DFT results

[N12] Si5C (space group Cm): electronic DOS in a window of about ±0.4 eV centered on the Fermi energy = 0.068 states/eV per atom